Simulation summary

| compound | space group | system | functional | result | experimental value |
|---|---|---|---|---|---|
| trigonal CoPtNi | P3m1, no. 156 | - | revTPSS | density of states N(E) averaged over approximately E_F ± 0.2 eV 1.092 states/eV per atom; average band velocity magnitude at E_F 3.492 10⁵ m/s; spin polarization near the Fermi level -68.74 %; largest local spin magnetic moment μ_spin 1.851 μB | - |
| orthorhombic CaZrMn₂Co₂ | Imm2, no. 44 | (001) biaxial strain, ε = +1% | DFT-PBEsol | density of states N(E) averaged over approximately E_F ± 0.2 eV 1.010 states/eV per atom; spin polarization near the Fermi level -13.05 %; largest local spin magnetic moment μ_spin 2.121 μB; elastic strain energy 1.168 meV atom⁻¹; average of the two in-plane principal stresses (tension taken as positive) 1.355 GPa | - |
| monoclinic Pt₂CoNi₂Al₅ | C2/m, no. 12 | uniaxially strained by -0.8% along [010] | DFT-PBEsol | density of states N(E) averaged over approximately E_F ± 0.2 eV 0.424 states/eV per atom; elastic strain energy 0.435 meV atom⁻¹; uniaxial stress (+ tensile, − compressive) -1.123 GPa | - |
| orthorhombic Ag₆GaBi | Pmm2, no. 25 | (001) biaxial strain, ε = -1.5% | DFT-PBEsol | density of states N(E) averaged over approximately E_F ± 0.2 eV 0.291 states/eV per atom; average of the two in-plane principal stresses (tension taken as positive) -1.865 GPa | - |
| cubic lutetium dihydride | - | (110) biaxial strain, ε = +0.75% | DFT-r2SCAN | density of states N(E) averaged over approximately E_F ± 0.2 eV 0.182 states/eV per atom; average band velocity magnitude at E_F 7.658 10⁵ m/s; elastic strain energy 0.799 meV atom⁻¹; average of the two in-plane principal stresses (tension taken as positive) 1.619 GPa | - |
| B2 PdAl | Pm3̄m, no. 221 | - | DFT-r2SCAN | density of states N(E) averaged over approximately E_F ± 0.2 eV 0.301 states/eV per atom; average band velocity magnitude at E_F 10.94 10⁵ m/s; temperature of fusion (T_fus) 1770 K | melting point = 1916 K (cubic, melting or decomposition, not distinguished) |
| tetragonal TaCrC₂ | P4/mmm, no. 123 | under 5 GPa | LAK | density of states N(E) averaged over approximately E_F ± 0.2 eV 0.199 states/eV per atom; average band velocity magnitude at E_F 6.457 10⁵ m/s; spin polarization near the Fermi level 19.82 %; largest local spin magnetic moment μ_spin 2.552 μB | - |
| tetragonal TiAgCoAl | P4mm, no. 99 | - | rSCAN | density of states N(E) averaged over approximately E_F ± 0.2 eV 0.667 states/eV per atom; average band velocity magnitude at E_F 3.490 10⁵ m/s; spin polarization near the Fermi level 40.85 %; largest local spin magnetic moment μ_spin 0.892 μB | - |
| monoclinic molybdenum diphosphide | C2/m, no. 12 | - | PBEsol+SOC | density of states N(E) averaged over approximately E_F ± 0.2 eV 0.222 states/eV per atom | - |
| TaSnSe₄ | - | 2D slab, under an in-plane biaxial strain of +2% | AM05 | density of states N(E) averaged over approximately E_F ± 0.2 eV 0.451 states/eV per atom; elastic strain energy 7.474 meV atom⁻¹; mean in-plane stress (σ_xx + σ_yy)/2 (negative in compression) 1.291 N/m | - |
| rhombohedral Mo₃Cr₃Si₂ | R32, no. 155 | uniaxially strained by +1.5% along [0001] | revPBE | density of states N(E) averaged over approximately E_F ± 0.2 eV 0.640 states/eV per atom | - |
| orthorhombic Ba₃Al₂Pb₂ | Immm, no. 71 | - | LDA (VWN) | density of states N(E) averaged over approximately E_F ± 0.2 eV 0.389 states/eV per atom | - |
| hexagonal manganese monotelluride | P6₃/mmc, no. 194 | (112̄0)-plane biaxial strain: +1.5%, cell clamped out of plane | DFT-PBEsol | density of states N(E) averaged over approximately E_F ± 0.2 eV 0.288 states/eV per atom; average band velocity magnitude at E_F 3.220 10⁵ m/s; largest local spin magnetic moment μ_spin 3.836 μB; elastic strain energy 2.434 meV atom⁻¹; average of the two in-plane principal stresses (tension taken as positive) 1.403 GPa | unstrained MnTe (NiAs type, P63/mmc): ordered moment = 5 μB (for Mn) |
| α-titanium | P6₃/mmc, no. 194 | (0001) biaxial strain, ε = -0.8% | DFT-PBEsol | density of states N(E) averaged over approximately E_F ± 0.2 eV 1.102 states/eV per atom; average band velocity magnitude at E_F 2.684 10⁵ m/s | - |
| tetragonal ordered Si₀.₅Ge₀.₅ | I4̄m2, no. 119 | at the lattice parameters of SiSn | revTPSS | density of states N(E) averaged over approximately E_F ± 0.2 eV 0.456 states/eV per atom | - |
| hexagonal Nb₂ZrC | P6₃/mmc, no. 194 | - | DFT (LDA) | density of states N(E) averaged over approximately E_F ± 0.2 eV 1.050 states/eV per atom | - |